| Formula | lab value | Functional | Remark | Valence-band edge of the film above that of the substrate [eV] | Conduction-band edge of the film above that of the substrate [eV] |
|---|---|---|---|---|---|
| orthorhombic CsS(010)/cubic Si(111) interface | - | r2SCAN+rVV10 with HSE06 band edges | - | -0.98 | 0.60 |
| tetragonal ZnGeAs2(110)/pyrochlore La2Zr2O7(110) interface | - | r2SCAN+rVV10 with HSE06 band edges | - | 3.34 | -1.18 |
| cubic Si(110)/tetragonal InGaP2(112) [zincblende (110)] interface, coincidence cell 2 | - | HSE06 | not checked against measurements | 0.06 | -0.61 |
| tetragonal AlInAs2(112) [zincblende (110)]/tetragonal InGaAs2(100) [zincblende (110)] interface, coincidence cell 4 | - | r2SCAN+rVV10 with dielectric-dependent hybrid r2SCAN band edges | not checked against measurements | -0.33 | 0.67 |
| cubic InP(110)/tetragonal AgInSe2(110) interface | - | r2SCAN+rVV10 with dielectric-dependent hybrid r2SCAN band edges | not checked against measurements | 0.03 | 0.53 |
| orthorhombic Cu2CdGeS4(010)/β-NaN3(11-20) interface | - | r2SCAN+rVV10 with HSE06 band edges | - | 1.17 | -2.37 |
| cubic ZnS(110)/post-perovskite CaPtO3(110) interface | - | r2SCAN+rVV10 with HSE06 band edges | - | -0.78 | -0.49 |
| tetragonal InGaAs2(112) [zincblende (110)]/tetragonal CuInSe2(110) interface, coincidence cell 2 | - | r2SCAN+rVV10 | not checked against measurements | -0.05 | 0.17 |
| rhombohedral BaNiF6(11-20)/orthorhombic CsCuO(110) interface | - | r2SCAN+rVV10 with HSE06 band edges | - | -3.15 | -1.36 |
| cubic InP(110)/cubic Ge(110) interface, coincidence cell 3 | the interface of Ge with InP: valence band offset = 0.64 eV (Ge's edge is the higher, (110) face, amorphous Ge on InP(110), photoemission), conduction band offset = 0.04 eV (in size, (110) face, amorphous Ge overlayer, photoemission) | HSE06 | this method missed its lab check | -0.92 | -0.24 |
| tetragonal AgAlSe2(110)/tetragonal AgGaSe2(110) interface, coincidence cell 2 | - | r2SCAN+rVV10 | not checked against measurements | -0.26 | 0.69 |
| hexagonal MoTe2(0001)/hexagonal Na3P(0001) interface | - | r2SCAN+rVV10 with HSE06 band edges | - | -0.46 | -0.40 |